First-principles data

[r2SCAN with spin–orbit coupling] V3MnFe2 (space group P4/mmm): magnetic anisotropy energy density = 0.065 MJ/m³, MAE = 0.0053 meV per magnetic atom, anisotropy field = 0.59 T, magnetic hardness parameter √(K/(μ₀M_s²)) = 1.02, upper bound on (BH)_max = 16 kJ/m³, magnetic polarization J (spin only) = 0.28 T
[r2SCAN+U] MnAl2WO8 (space group Cmmm): average Bader volume per Mn atom = 6.7 Å³, average Bader volume per Al atom = 3.2 Å³, average Bader volume per W atom = 8.3 Å³, average Bader volume per O atom = 11.8 Å³